Crystal, System, Theory, Remark, Core-level O 1s binding-energy shift (relative to O bonded to H and C in gaseous Hthd) [eV], Initial-state part of the O 1s shift (relative to O bonded to H and C in gaseous Hthd) [eV], Final-state (screening) part of the O 1s shift (relative to O bonded to H and C in gaseous Hthd) [eV]
a-SiO2 terminated by OSi(CH3)3 (2.1 nm⁻²) and OH (2.1 nm⁻²), "O atom (in C11H20O2; bonded to H and C; donating an H bond to O) of reacted 2,2,6,6-tetramethyl-3,5-heptanedione (enol) (turned into C12H23O2 (with CH3 from the slab, on Si)), coverage 0.69 per nm²", r2SCAN ΔSCF on r2SCAN+rVV10 geometries, "not checked against measurements; one small patch, and a learned potential made the glass; the surface is metastable, as it has a lower form; other products may be lower", -0.90, -0.51, -0.39